Simulation summary

Q: What does r2SCAN meta-GGA give for BaAg6F12 [R-3m, No. 166]?
A: The Ag 4d orbital occupancy per atom is 9.5, the centre of gravity of the occupied Ag 4d states with respect to the top of the valence band is -2.45 eV, the Ba 5p orbital occupancy per atom is 6.0, the centre of gravity of the occupied Ba 5p states with respect to the top of the valence band is -10.91 eV, the F 2p orbital occupancy per atom is 5.7 and the centre of gravity of the occupied F 2p states with respect to the top of the valence band is -3.80 eV.

Q: What does r2SCAN+rVV10 give for Cs3KNp2Se6 [C2/m, No. 12]?
A: The Cs 5p orbital occupancy per atom is 6.0, the centre of gravity of the occupied Cs 5p states with respect to the top of the valence band is -8.44 eV, the K 3p orbital occupancy per atom is 6.0, the centre of gravity of the occupied K 3p states with respect to the top of the valence band is -12.83 eV, the Np 6d orbital occupancy per atom is 2.3 and the Np 5f orbital occupancy per atom is 3.9.

Task: estimate the r2SCAN+rVV10 result for C12H32Cl2MgN4O6 [P-1, No. 2].
Answer: O 2p orbital occupancy per atom 4.9, centre of gravity of the occupied O 2p states with respect to the top of the valence band -3.57 eV, Cl 3p orbital occupancy per atom 5.7 and centre of gravity of the occupied Cl 3p states with respect to the top of the valence band -0.37 eV

Task: estimate the r2SCAN meta-GGA result for KLi2TlF6 [R3, No. 146].
Answer: K 3p orbital occupancy per atom 6.0, centre of gravity of the occupied K 3p states with respect to the top of the valence band -8.97 eV, Tl 6s orbital occupancy per atom 0.7, centre of gravity of the occupied Tl 6s states with respect to the top of the valence band -4.30 eV, Tl 6p orbital occupancy per atom 0.5 and centre of gravity of the occupied Tl 6p states with respect to the top of the valence band -2.17 eV

Task: estimate the r2SCAN+rVV10 result for Sr5Bi3F [I4/mcm, No. 140].
Answer: Bi 6s orbital occupancy per atom 1.8, centre of gravity of the occupied Bi 6s states with respect to the top of the valence band -10.18 eV, Bi 6p orbital occupancy per atom 4.9, centre of gravity of the occupied Bi 6p states with respect to the top of the valence band -1.66 eV, F 2p orbital occupancy per atom 5.8 and centre of gravity of the occupied F 2p states with respect to the top of the valence band -7.52 eV

Q: What does r2SCAN meta-GGA give for BaNi2Ga2 [P2_1/c, No. 14]?
A: The Ga 4p orbital occupancy per atom is 2.5 and the centre of gravity of the occupied Ga 4p states with respect to the Fermi energy is -2.48 eV.

Task: estimate the r2SCAN meta-GGA result for La6Sb4O12Te3 [Fd-3m, No. 227].
Answer: Sb 5p orbital occupancy per atom 1.7, centre of gravity of the occupied Sb 5p states with respect to the top of the valence band -5.34 eV, O 2p orbital occupancy per atom 4.9, centre of gravity of the occupied O 2p states with respect to the top of the valence band -4.77 eV, Te 5s orbital occupancy per atom 1.7 and centre of gravity of the occupied Te 5s states with respect to the top of the valence band -11.22 eV

Q: What does r2SCAN meta-GGA give for Eu5Ta4O15 [P-3m1, No. 164]?
A: The O 2p orbital occupancy per atom is 4.9 and the centre of gravity of the occupied O 2p states with respect to the Fermi energy is -5.79 eV.

Task: estimate the r2SCAN meta-GGA result for Ca2Ni5Zn12 [R-3m, No. 166].
Answer: Ni 3d orbital occupancy per atom 9.1, centre of gravity of the occupied Ni 3d states with respect to the Fermi energy -1.70 eV, Zn 3d orbital occupancy per atom 10 and centre of gravity of the occupied Zn 3d states with respect to the Fermi energy -7.55 eV

Task: estimate the r2SCAN+rVV10 result for C10H6N4O4 [P2_1/c, No. 14].
Answer: N 2p orbital occupancy per atom 2.7 and centre of gravity of the occupied N 2p states with respect to the top of the valence band -4.71 eV

Q: What does r2SCAN meta-GGA give for Ti6IrTe2 [P-62m, No. 189]?
A: The Ti 3d orbital occupancy per atom is 3.0, the centre of gravity of the occupied Ti 3d states with respect to the Fermi energy is -1.68 eV, the Ir 5d orbital occupancy per atom is 7.9, the centre of gravity of the occupied Ir 5d states with respect to the Fermi energy is -3.60 eV, the Te 5s orbital occupancy per atom is 1.6 and the centre of gravity of the occupied Te 5s states with respect to the Fermi energy is -13.36 eV.

Task: estimate the r2SCAN meta-GGA result for Au4Ga3Sn [Pmm2].
Answer: Au 5d orbital occupancy per atom 9.6, centre of gravity of the occupied Au 5d states with respect to the Fermi energy -5.19 eV, Ga 4s orbital occupancy per atom 1.5, centre of gravity of the occupied Ga 4s states with respect to the Fermi energy -5.91 eV, Ga 4p orbital occupancy per atom 2.0 and centre of gravity of the occupied Ga 4p states with respect to the Fermi energy -4.10 eV

Q: What does r2SCAN+U give for Co2P5O16 [P2/c, No. 13]?
A: The Co 3d orbital occupancy per atom is 7.0, the centre of gravity of the occupied Co 3d states with respect to the top of the valence band is -2.62 eV, the P 3p orbital occupancy per atom is 1.1, the centre of gravity of the occupied P 3p states with respect to the top of the valence band is -5.79 eV, the O 2p orbital occupancy per atom is 5.0 and the centre of gravity of the occupied O 2p states with respect to the top of the valence band is -3.24 eV.

Task: estimate the r2SCAN+rVV10 result for RaTeF [C2/m].
Answer: Te 5s orbital occupancy per atom 1.9, centre of gravity of the occupied Te 5s states with respect to the top of the valence band -10.26 eV, Te 5p orbital occupancy per atom 4.8, centre of gravity of the occupied Te 5p states with respect to the top of the valence band -1.61 eV, F 2p orbital occupancy per atom 5.8 and centre of gravity of the occupied F 2p states with respect to the top of the valence band -4.66 eV

Q: What does r2SCAN+rVV10 give for Ba2CuSi [R3m]?
A: The Ba 5p orbital occupancy per atom is 6.0, the centre of gravity of the occupied Ba 5p states with respect to the Fermi energy is -14.13 eV, the Cu 3d orbital occupancy per atom is 9.8, the centre of gravity of the occupied Cu 3d states with respect to the Fermi energy is -3.14 eV, the Si 3p orbital occupancy per atom is 4.1 and the centre of gravity of the occupied Si 3p states with respect to the Fermi energy is -1.89 eV.

Task: estimate the r2SCAN+rVV10 result for C13H8ClNO3 [P-1].
Answer: C 2p orbital occupancy per atom 2.7, centre of gravity of the occupied C 2p states with respect to the top of the valence band -4.80 eV, H 1s orbital occupancy per atom 0.7, centre of gravity of the occupied H 1s states with respect to the top of the valence band -5.33 eV, O 2p orbital occupancy per atom 4.3 and centre of gravity of the occupied O 2p states with respect to the top of the valence band -4.28 eV

Task: estimate the r2SCAN meta-GGA result for ZrCoAl [P-62m, No. 189].
Answer: Zr 4d orbital occupancy per atom 3.2, centre of gravity of the occupied Zr 4d states with respect to the Fermi energy -2.18 eV, Co 3d orbital occupancy per atom 7.9, centre of gravity of the occupied Co 3d states with respect to the Fermi energy -1.96 eV, Al 3p orbital occupancy per atom 2.4 and centre of gravity of the occupied Al 3p states with respect to the Fermi energy -2.82 eV

Q: What does r2SCAN meta-GGA give for La5RuSi2 [Pbam, No. 55]?
A: The La 5d orbital occupancy per atom is 2.1, the centre of gravity of the occupied La 5d states with respect to the Fermi energy is -1.75 eV, the La 4f orbital occupancy per atom is 0.2, the centre of gravity of the occupied La 4f states with respect to the Fermi energy is -1.45 eV, the Ru 4d orbital occupancy per atom is 7.4 and the centre of gravity of the occupied Ru 4d states with respect to the Fermi energy is -2.23 eV.

Task: estimate the r2SCAN meta-GGA result for AgZn(SeO4)2 [C2/m].
Answer: O 2p orbital occupancy per atom 4.9 and centre of gravity of the occupied O 2p states with respect to the top of the valence band -3.10 eV

Task: estimate the r2SCAN meta-GGA result for Ni12Ga3Al [P4/mmm, No. 123].
Answer: Al 3p orbital occupancy per atom 2.4 and centre of gravity of the occupied Al 3p states with respect to the Fermi energy -4.34 eV

Q: What does r2SCAN+rVV10 give for C16H14N6O [P-1, No. 2]?
A: The C 2p orbital occupancy per atom is 2.8, the centre of gravity of the occupied C 2p states with respect to the top of the valence band is -4.94 eV, the H 1s orbital occupancy per atom is 0.7, the centre of gravity of the occupied H 1s states with respect to the top of the valence band is -6.50 eV, the O 2p orbital occupancy per atom is 4.7 and the centre of gravity of the occupied O 2p states with respect to the top of the valence band is -4.62 eV.

Q: What does r2SCAN+rVV10 give for DL-alanine (C3H7NO2)?
A: The C 2p orbital occupancy per atom is 2.6, the centre of gravity of the occupied C 2p states with respect to the top of the valence band is -4.75 eV, the H 1s orbital occupancy per atom is 0.6, the centre of gravity of the occupied H 1s states with respect to the top of the valence band is -5.53 eV, the O 2p orbital occupancy per atom is 4.7 and the centre of gravity of the occupied O 2p states with respect to the top of the valence band is -2.51 eV.

Q: What does r2SCAN+U give for FrPu2Cl6 [C2/m, No. 12]?
A: The Pu 6d orbital occupancy per atom is 1.2, the Pu 5f orbital occupancy per atom is 5.6, the centre of gravity of the occupied Pu 5f states with respect to the top of the valence band is -1.30 eV, the Cl 3p orbital occupancy per atom is 5.4 and the centre of gravity of the occupied Cl 3p states with respect to the top of the valence band is -5.06 eV.

Task: estimate the r2SCAN meta-GGA result for β-gallia.
Answer: Ga 4s orbital occupancy per atom 0.5, centre of gravity of the occupied Ga 4s states with respect to the top of the valence band -5.64 eV, Ga 4p orbital occupancy per atom 0.7, centre of gravity of the occupied Ga 4p states with respect to the top of the valence band -3.41 eV, O 2p orbital occupancy per atom 4.9 and centre of gravity of the occupied O 2p states with respect to the top of the valence band -2.41 eV